Calculated properties

HSE12s predicts that a (0001)-oriented film of ZrSc₃ (roughly 8 Å in thickness, outermost Sc sites occupied by Y) has a near-Fermi-level density of states (DOS, window half-width ≈ 0.2 eV) of 1.140 states/eV per atom.
PBEsol predicts that orthorhombic YFO(0 0 1) (Pnma) (10.3 Å thick film) has a near-Fermi-level density of states (DOS, window half-width ≈ 0.2 eV) of 0.439 states/eV per atom, a degree of spin polarisation around EF of -99.47 % and a largest single-site spin moment (m_max) of 3.470 μ_B.
PBEsol gives Zn₃Au₂(1 0 0) (Fdd2) (4.6 Å thick film) a near-Fermi-level density of states (DOS, window half-width ≈ 0.2 eV) of 0.379 states/eV per atom.
PBEsol gives Ni₃Mg₂As(101̄0) (P6₃/mmc) (12.9 Å thick film) a near-Fermi-level density of states (DOS, window half-width ≈ 0.2 eV) of 0.605 states/eV per atom.
r2SCAN gives Pt₂IrB₂(0 0 1) (C2/m) (10.8 Å thick film) a near-Fermi-level density of states (DOS, window half-width ≈ 0.2 eV) of 0.347 states/eV per atom.
r2SCAN+SOC predicts that Hf₅CN₄(1 1 0) (C2/m) (12.1 Å thick film) has a near-Fermi-level density of states (DOS, window half-width ≈ 0.2 eV) of 0.281 states/eV per atom.
LDA predicts that WVGeSi₃(1 1 0) (P4mm) (4.5 Å thick film) has a near-Fermi-level density of states (DOS, window half-width ≈ 0.2 eV) of 0.766 states/eV per atom.
BEEF-vdW predicts that CaSr₂ (I4/mmm) has a near-Fermi-level density of states (DOS, window half-width ≈ 0.2 eV) of 1.338 states/eV per atom.
r2SCAN predicts that Ag₃Sc₂Mg₂ (R3̄m) has a near-Fermi-level density of states (DOS, window half-width ≈ 0.2 eV) of 0.499 states/eV per atom.
PBEsol gives TiTl₂LiCl₆(101̄0) (P3̄m1) (5.9 Å thick film) a near-Fermi-level density of states (DOS, window half-width ≈ 0.2 eV) of 0.579 states/eV per atom, a degree of spin polarisation around EF of 99.99 % and a largest single-site spin moment (m_max) of 0.802 μ_B.
EV93 predicts that a (100)-oriented film of MoW₂Nb₂Ta (~10 Å thick, indexed on the ordered crystal's axes, outermost Mo replaced by Co) has a near-Fermi-level density of states (DOS, window half-width ≈ 0.2 eV) of 1.002 states/eV per atom, a degree of spin polarisation around EF of -10.33 % and a largest single-site spin moment (m_max) of 1.374 μ_B.
HSE12 gives MnCoGa (I4mm) a near-Fermi-level density of states (DOS, window half-width ≈ 0.2 eV) of 0.175 states/eV per atom, a degree of spin polarisation around EF of 21.47 % and a largest single-site spin moment (m_max) of 3.853 μ_B.
WC gives InNbTi₂ (P4/mmm) a near-Fermi-level density of states (DOS, window half-width ≈ 0.2 eV) of 1.033 states/eV per atom and a Fermi velocity averaged over the Fermi surface of 3.183 10⁵ m/s.
MS-B86bl predicts that AlMo₄Nb₅ (P4/mmm) has a near-Fermi-level density of states (DOS, window half-width ≈ 0.2 eV) of 0.554 states/eV per atom.
HSE06 gives MoW₂Ta₂ (R3̄m) a near-Fermi-level density of states (DOS, window half-width ≈ 0.2 eV) of 0.467 states/eV per atom.
HSE06 gives a (100)-oriented film of BiSnIn (roughly 9 Å in thickness, outermost In sites occupied by Au) (remark: doubtful) a near-Fermi-level density of states (DOS, window half-width ≈ 0.2 eV) of 0.442 states/eV per atom.
r2SCAN gives AgRhTi₄(1 1 0) (P4/mmm) (6.4 Å thick film) a near-Fermi-level density of states (DOS, window half-width ≈ 0.2 eV) of 1.469 states/eV per atom.
r2SCAN+rVV10 predicts that the (100) surface of ScGeSe (P4/nmm) (5.5 Å film) (remark: doubtful) has a near-Fermi-level density of states (DOS, window half-width ≈ 0.2 eV) of 0.376 states/eV per atom.
r2SCAN predicts that the (10-10) surface of ScPdP (P-62m) (11.3 Å film) has a near-Fermi-level density of states (DOS, window half-width ≈ 0.2 eV) of 0.646 states/eV per atom.
PBEsol gives the (010) surface of YbH2O2Cl (P21/m) (7.0 Å film) (remark: doubtful: the average over energy may be far from the value at the Fermi level itself, and can even change the other way) a near-Fermi-level density of states (DOS, window half-width ≈ 0.2 eV) of 2.959 states/eV per atom.
rev-vdW-DF2 predicts that NbTaCN(112̄0) (P3m1) (6.0 Å thick film) has a near-Fermi-level density of states (DOS, window half-width ≈ 0.2 eV) of 0.634 states/eV per atom.
r2SCAN+rVV10 predicts that In₅NiRh₄(1 1 0) (P4/mmm) (6.6 Å thick film) (remark: doubtful) has a near-Fermi-level density of states (DOS, window half-width ≈ 0.2 eV) of 0.507 states/eV per atom.
PBEsol gives Ru₆NbTi₅(0 0 1) (Immm) (13.0 Å thick film) a near-Fermi-level density of states (DOS, window half-width ≈ 0.2 eV) of 0.648 states/eV per atom.
PBEsol predicts that HfY₅P₆(0 1 0) (C2/m) (11.7 Å thick film) has a near-Fermi-level density of states (DOS, window half-width ≈ 0.2 eV) of 0.225 states/eV per atom.